Computed values

| Compound | Symmetry | System | Theory | Remark | ¹⁷⁷Hf Fermi contact hyperfine interaction [MHz] | Axial part (A∥ − A<sub>iso</sub>)/2 of the ¹⁷⁷Hf hyperfine tensor [MHz] |
|---|---|---|---|---|---|---|
| baddeleyite-type hafnium(IV) oxide | - | Zr–La complex (Zr<sub>Hf</sub>–La<sub>Hf</sub>), charge +1, spin 1, about C1 symmetry, nucleus: Hf with 7 O at 2.00 to 2.30 Å, 3.98 Å from the atom with the most spin | PBEsol on HSE06 geometries | the isotropic part lacks core polarization | -7.64 | 0.68 |
| ordered Hf<sub>0.5</sub>Zr<sub>0.5</sub>O<sub>2</sub> | Pc | H–Al complex (H<sub>i</sub>–Al<sub>Zr</sub>), polar orthorhombic phase, Hf and Zr in alternate (001) planes, charge +1, spin 1/2, about C1 symmetry, nucleus: Hf with 7 O at 2.05 to 2.27 Å, 2.11 Å from the atom with the most spin | r2SCAN on HSE06 geometries | a lower, rearranged state exists; the isotropic part lacks core polarization | -13.4 | -0.31 |
| theta-aluminum(III) oxide | - | Si–Hf complex (Si<sub>Al</sub>–Hf<sub>Al</sub>), charge +1, spin 1/2, on the Al site with 4 O at a mean 1.77 Å and the Al site with 6 O at a mean 1.93 Å, about Cs symmetry, nucleus: Hf with 6 O at 2.03 to 2.25 Å, part of the defect and with the most spin | PBEsol on HSE06 geometries | hardly checked against measurements for such a metal; this charge is never the stable one; the orbital term is left out, and may be large; the isotropic part lacks core polarization | 241 | -10.4 |
| zircon-type hafnium(IV) silicate | - | N–N complex (N<sub>O</sub>–N<sub>O</sub>), charge -1, spin 1/2, about C1 symmetry, nucleus: Hf with 2 N at 2.03 to 2.24 Å and 6 O at 2.15 to 2.36 Å, 2.24 Å from the atom with the most spin | DD-PBE0 on HSE06 geometries | this charge is never the stable one; the isotropic part lacks core polarization | -20.5 | -0.60 |
| α-quartz silicon(IV) oxide | P3<sub>2</sub>21 | Cu–Hf complex (Cu<sub>i</sub>–Hf<sub>Si</sub>), charge +2, spin 1/2, about C1 symmetry, nucleus: Hf with 4 O at 1.88 to 2.02 Å, part of the defect, 2.97 Å from the atom with the most spin | r2SCAN on HSE06 geometries | hardly checked against measurements for such a metal; the isotropic part lacks core polarization | -8.22 | 0.58 |